When Al(NMe2)3 adsorbed on bare Ir(111) (adsorbed as the whole molecule, 0.98 per square nanometre) is calculated with r2SCAN+rVV10, the shortest bond from adsorbate Al to surface Ir is 2.50 Å, the shortest bond from adsorbate N to surface Ir is 2.17 Å, the largest change in Al-N bond length on adsorption is 0.156 Å and the largest change in C-N bond length on adsorption is 0.027 Å.
When the reaction OH* + Hacac → acac* + H2O (Hacac = acetylacetone (enol)) on amorphous Ta2O5 surface with an OH density of 4.7 nm⁻² (simulation cell cross-section 1.27 nm²) is calculated with optB88-vdW//r2SCAN+rVV10 (remark: r2SCAN+rVV10 missed its lab check on barriers; one patch of a glass that a learned potential made; the slab has a lower form), the barrier height measured from the adsorbed state is 0.33 eV and the transition-state level, with the zero of energy at the separated reactants is -1.13 eV.
We ran r2SCAN+rVV10 on the reaction O-H* + (O)2WF4* → (O)3WF3* + HF (later ligand exchange; following O-H* + WF6 → O-WF5* + HF and then O-H* + O-WF5* → (O)2WF4* + HF; the grafted W is bonded to two O of the surface) on amorphous SiO2 surface with an OH density of 4.1 nm⁻² (periodic surface cell, 1.45 nm²) (remark: one patch of a glass that a learned potential made) and found that its change in activation barrier due to zero-point energy is -0.03 eV.
When an In atom (with a share of the trapped electrons; neighbours O at 2.10, 2.12, 2.18 and 2.30 Å; nearest metal In at 2.87 Å; 5.38 Å from the defect) at interstitial H (charge -1; as a hydroxyl; nearest metals In at 2.6 Å, In at 2.7 Å, In at 3.0 Å, In at 3.1 Å and In at 3.2 Å) in amorphous In2O3 is calculated with HSE06 on r2SCAN geometries (remark: such values missed their lab check, which had only other elements; a learned potential made the glass; it may ionize in a larger cell; metals trap two of the electrons, and in HSE06 such forms are almost never as stable as charge +1; includes a lasting rearrangement of the glass; the sign means little, as η is near 1), the indium-115 quadrupolar coupling C_Q is -198 MHz and the quadrupolar asymmetry parameter η_Q is 0.83.
When an O atom (neighbours Zn at 1.99 Å (which has 4 O), In at 2.08 Å (5 O), In at 2.08 Å (5 O); 2.75 Å from the defect) at an O vacancy (charge 0; the missing O was bonded to 1 In and 2 Ga; nearest metals Ga at 1.6 Å, Ga at 1.6 Å, In at 2.1 Å, Zn at 3.2 Å and In at 3.2 Å) in a-In–Ga–Zn–O with cation ratio In:Ga:Zn = 2:1:1 is calculated with LAK on r2SCAN geometries (remark: such values missed their lab check; a learned potential made the glass; the sign means little, as η is near 1), the ¹⁷O quadrupolar coupling constant C_Q is 3.37 MHz and the quadrupolar asymmetry parameter η_Q is 0.99.
When Lu-doped layered hexagonal Al0.83Sc0.17N (16.7% of cation sites, layers held flat) (zero stress, one Al32Sc8Lu8N48 special quasirandom structure (SQS)) is calculated with r2SCAN+rVV10 (remark: not checked against measurements), the a-axis lattice parameter is 3.455 Å and the c lattice parameter is 4.368 Å.
We ran binary-encounter-Bethe (BEB) theory on Hartree-Fock orbitals with an ωB97M-V threshold on gaseous LaMe3 (name: trimethyllanthanum) (remark: not checked against measurements; Hartree-Fock's electronic state may differ from DFT's) and found that its maximum total EI cross section is 17.0 Å² and its electron energy at which the ionization cross section peaks is 64 eV.
We ran r2SCAN with semicore states on a Ga atom (bonded to 4 O at 1.80 to 1.88 Å) in melt-quenched amorphous InGaZnO4 (quench rate 270 K/ps) (melt-quench model no. 8, without defects) (remark: such values missed their lab check; a learned potential made the glass) and found that its ⁷¹Ga NMR quadrupolar coupling parameter C_Q is -17.7 MHz.
We ran r2SCAN+rVV10//rev-vdW-DF2 on COOH* on Ru(0001) at an EtCp precoverage of 1.9 nm⁻² (cell cross-section 1.59 nm^2) (remark: the same calculation in rev-vdW-DF2 missed its lab check on clean surfaces; the clean surface's cell may differ in width) and found that its change in adsorption energy relative to the clean surface (positive = weaker binding) is -0.01 eV.
We ran RPBE//rev-vdW-DF2 on the bond scission of adsorbed BHF that gives BH* and F* on molybdenum (111) (remark: not checked against measurements) and found that its ΔE of reaction with adsorbates at infinite separation is -0.51 eV.
We ran PW6B95-D3(BJ)//ωB97X-D3(BJ) on the gas-phase formation of SiHCl2CH2CH3 and ZnH(C2H5) from SiH2Cl2 and Zn(C2H5)2 via ligand exchange (remark: not checked against measurements) and found that its activation enthalpy at 298 K relative to the separated reactants on the singlet surface is 91.6 kJ mol⁻¹.
When the reaction SiCl3N(CH3)2* → SiCl2N(CH3)2* + Cl* on Si-terminated tetragonal MoSi2(112) is calculated with RPBE//rev-vdW-DF2 (remark: the saddle is mainly another motion than the bond's breaking), the transition-state energy relative to the gas-phase reactant is 1.34 eV.
We ran ωB97X-D3(BJ) on gaseous RuMeF⁻ (quartet, anion of: fluoro(methyl)ruthenium) (remark: a structure keeps a stray imaginary mode) and found that its zero-point energy is 0.942 eV and its highest harmonic frequency is 3057 1/cm.
We ran harmonic transition-state theory on optB88-vdW//rev-vdW-DF2 on CH2NH2* → CHNH2* + H* on Al/Sc-terminated Al3Sc(111) (remark: the same calculation in rev-vdW-DF2 missed its lab check on barriers) and found that its log10 k_fwd (s⁻¹) at 200 °C is 2.1, its log10 k_fwd (s⁻¹) at 300 °C is 4.0, its log10 k_fwd (s⁻¹) at 400 °C is 5.3 and its common logarithm of the rate constant of the back reaction in s⁻¹ per site, at 300 °C and unit coverages is 1.3.
We ran RPBE on rescaled r2SCAN geometries on an isolated [100] nanowire with a diameter of 0.93 nm, made of cubic RuSi (Pm-3m) (16-atom Ru8Si8 repeat unit) (remark: functionals differ widely on its moments; its moments gain little, and may vanish with more k-points) and found that its highest atom-resolved magnetic moment is 0.00 μB.
When a Ga atom (with a share of the trapped electrons; neighbours O at 1.88, 1.90 and 1.96 Å; nearest metal In at 2.73 Å; 1.24 Å from the defect) at an O vacancy (charge 0; the missing O was bonded to 1 In and 2 Ga; nearest metals Ga at 1.2 Å, In at 1.9 Å, Ga at 2.1 Å, Ga at 3.3 Å and Zn at 3.4 Å) in a-In–Ga–Zn–O with cation ratio In:Ga:Zn = 2:1:2 is calculated with LAK on r2SCAN geometries (remark: such values missed their lab check; a learned potential made the glass; it may ionize in a larger cell), the ⁷¹Ga NMR quadrupolar coupling parameter C_Q is -24.9 MHz and the quadrupolar asymmetry parameter η_Q is 0.66.
We ran ωB97M-V//ωB97X-D3(BJ) on the gas-phase dissociative ionization e⁻ + CrMe2 → CrMe + CH3⁺ + 2 e⁻ (remark: not checked against measurements) and found that its minimum energy thermochemically required for the reaction at 0 K is 11.80 eV.
When the gas-phase dissociation Hf(MeCp)Me⁻ → HfMe + MeCp⁻ is calculated with ωB97M-V//ωB97X-D3(BJ) (remark: not checked against measurements), the dissociation energy at 0 K is 3.05 eV.
When the conversion of adsorbed TaBr5 and adsorbed AlI3 into adsorbed AlBrI3 and adsorbed TaBr4 on Al-terminated Al3Ta(110) is calculated with RPBE//rev-vdW-DF2 (remark: further bonds break past the saddle), the E_a relative to separately adsorbed reactants is 1.14 eV.
We ran r2SCAN+rVV10 on the etch step (*Ge)2(*GeH)GeH + HF(g) → (*Ge)2GeHF + *GeH2 (HF breaking the Ge-Ge dimer bond) on Ge(100)-(2×1), with one H on each dimer atom (1.28 nm² cell) and found that its Δμ_⊥ per cell (initial surface → TS, outward positive) is -0.15 e Å, its Hirshfeld partial charge on the reacting fluorine in the transition state is -0.15 e, its Hirshfeld partial charge on the reacting hydrogen in the transition state is 0.09 e and its outward dipole moment of the cell with the products adsorbed, relative to the unreacted surface is -0.18 e Å.
We ran HSE06 on r2SCAN geometries on a Ga atom (bonded to 4 O; 3.04 Å from the defect) at an O vacancy holding two H (charge +2; as one H on metal and a hydroxyl; the missing O was bonded to 3 Ga; nearest metals Ga at 1.8 Å, Ga at 2.4 Å, Ga at 2.8 Å, Ga at 2.9 Å and Ga at 3.1 Å) in amorphous In-Ga-Zn oxide (In:Ga:Zn = 1:4:1) (remark: such values missed their lab check; a learned potential made the glass; the sign means little, as η is near 1) and found that its ⁷¹Ga NMR quadrupolar coupling parameter C_Q is -24.0 MHz.
We ran DFT (r2SCAN) on platinum incorporated on the silicon sublattice in cubic Mo3Si (Pm-3n) (remark: not checked against measurements) and found that its formation energy relative to the most stable Pt site in the extreme Mo-rich limit, where a native defect has zero formation energy is 0.00 eV, its formation energy relative to the most stable Pt site in the extreme Si-rich limit, where a native defect has zero formation energy is 0.98 eV and its formation energy relative to the most stable Pt site, at the midpoint of the chemical potential range is 0.00 eV.
We ran DFT (r2SCAN) on a Zn atom (bonded to 4 O at 1.97 to 2.05 Å) in a-In–Ga–Zn–O with cation ratio In:Ga:Zn = 2:1:3 (melt-quench model no. 2, without defects) (remark: such values missed their lab check; a learned potential made the glass; the sign means little, as η is near 1) and found that its ⁶⁷Zn quadrupolar coupling constant C_Q is -10.9 MHz and its quadrupolar asymmetry parameter η_Q is 0.90.
We ran DFT (r2SCAN) on interstitial manganese in anatase (O2Ti) (remark: a lower state may be missing) and found that its number of unpaired electrons (q = +6) is 3, its number of unpaired electrons (q = +5) is 2, its number of unpaired electrons (q = +4) is 3, its number of unpaired electrons (q = +3) is 4, its number of unpaired electrons (q = +2) is 3 and its μ_Mn in the PAW sphere at defect charge state q = +6 is 1.98 μB.
When an O atom (bonded to 4 In at 2.13 to 2.28 Å) in amorphous In-Ga-Zn oxide (In:Ga:Zn = 5:1:3) (defect-free, quenched sample 4) is calculated with LAK on r2SCAN geometries (remark: such values missed their lab check; a learned potential made the glass), the ¹⁷O quadrupolar coupling constant C_Q is -0.96 MHz.
We ran ωB97M-V//ωB97X-D3(BJ) on the gas-phase dissociation Si(iBu)F2 → Si(iBu)F + F (remark: not checked against measurements) and found that its dissociation energy at 0 K is 5.02 eV.
We ran r2SCAN+rVV10//rev-vdW-DF2 on *CHCCH → *CHC + *CH on the Al-terminated (100) facet of RuAl (remark: the same calculation in rev-vdW-DF2 missed its lab check) and found that its barrier height from the adsorbed reactant to the transition state is 1.34 eV.
When the reaction AlCH3(g) + NH2* → NH(AlH(CH3))* (insertion in a surface bond) at a surface Ga atom on otherwise H-covered GaN(0001) (H on three top atoms in four, a neighbouring Ga bears H, 1.05 nm² cell) is calculated with transition-state theory on rev-vdW-DF2//r2SCAN+rVV10 (remark: not checked against measurements; a higher saddle may lie on the way; the surface rearranged as it relaxed), the log10(k/s⁻¹) from the adsorbed state at 700 °C is 4.1, the log10(k/s⁻¹) from the adsorbed state at 900 °C is 5.6 and the log10(k/s⁻¹) from the adsorbed state at 1100 °C is 6.7.
When H migration by the interstitial mechanism in TiSi (Pnma) is calculated with DFT (r2SCAN) (remark: not checked against measurements), the classical energy barrier to three-dimensional migration (no ZPE) is 0.85 eV and the ZPE-corrected migration barrier for 3D diffusion is 0.87 eV.
When the etch step (*N)2(*NH)SiF + H2O(g) → (*N)(*NH)SiF(OH) + *NH (H2O breaking the Si-N back bond (to *N)) on beta-Si3N4 (0001) surface bearing 6.0 NH2 and 6.0 NH per nm² (1.50 nm^2 surface supercell) is calculated with ωB97M-V//r2SCAN+rVV10 with a CCSD(T) cluster correction (remark: not checked against measurements), the adsorption energy E_ads prior to reaction, with negative values for exothermic adsorption is -0.41 eV and the reaction energy ΔE_r from the isolated reactants to the product is 0.41 eV.
We ran binary-encounter-Bethe (BEB) theory on Hartree-Fock orbitals with an ωB97M-V threshold on gaseous InH2(PH3) (name: dihydrido(phosphine)indium) (remark: not checked against measurements) and found that its total electron impact ionisation cross-section at 50 eV is 9.92 Å², its total electron impact ionisation cross-section at 70 eV is 10.0 Å², its total electron impact ionisation cross-section at 100 eV is 9.44 Å², its total electron impact ionisation cross-section at 200 eV is 7.28 Å², its total electron impact ionisation cross-section at 500 eV is 4.27 Å² and its total electron impact ionisation cross-section at 1000 eV is 2.60 Å².
We ran r2SCAN with spin–orbit coupling on orthorhombic CaGe2Pt (Immm) (relaxed using the r2SCAN functional, a the shortest axis and c the longest) and found that its (ρ₀λ)_a, constant mean free path is 14.7 ×10⁻¹⁶ Ω m², its product of bulk resistivity and electron mean free path for current along b, with constant mean free path is 43.3 ×10⁻¹⁶ Ω m², its (ρ₀λ)_c, constant mean free path is 27.0 ×10⁻¹⁶ Ω m² and its ρ_0λ from the directionally averaged conductivity in the constant-mean-free-path approximation is 23.4 ×10⁻¹⁶ Ω m².